Computed values

Crystal	System	Theory	Remark	Energy of the 0/-1 transition level relative to the valence-band edge of Si0.25Ge0.75 [eV]
Ge-site vacancy close to the SiO2/Si0.25Ge0.75(001) interface with relaxed Si0.25Ge0.75	distance into Si0.25Ge0.75 from interface 2: 6.1 Å, first coordination shell of 3 Ge and 1 Si	DFT-r2SCAN	one site in one model; the same calculation in HSE06 missed its lab check	0.01